First-principles data

c-BN, H–H complex (H_i–H_i), charge +1, spin 1/2, about C3v symmetry, nucleus: B with 2 H at 1.31 to 1.42 Å and 3 N at 1.50 to 1.51 Å, 1.31 Å from the atom with the most spin / PBEsol on HSE06 geometries (remark: this charge is never the stable one) / a_iso(¹¹B) 34.0 MHz / dipolar hyperfine coupling T of ¹¹B (A∥ = a_iso + 2T) 24.7 MHz / nuclear quadrupole coupling constant of ¹¹B 1.54 MHz / integrated spin magnetization in the atom's Voronoi volume 0.139 electrons